Computed values

PBEsol ΔSCF on r2SCAN+rVV10 geometries gives an N atom (in C4H11NSi; bonded to 2 C and Si; accepting an H bond from O) of the adsorbed product of the step O-SiMe2(NMe2)* + H → O-SiMe2(NMeCH2)* + H2 (earlier: SiMe2(NMe2)2 binds at O-H and loses NMe2 as HNMe2) on α-cristobalite SiO₂(101) slab with single (Q3) silanols at a coverage of 4.9 nm⁻² (coverage 0.61 per nm²) (remark: not checked against measurements; the product may have lower forms) a N 1s core-level shift with respect to N bound to 2 C and Si in gaseous bis(dimethylamino)dimethylsilane of 1.15 eV.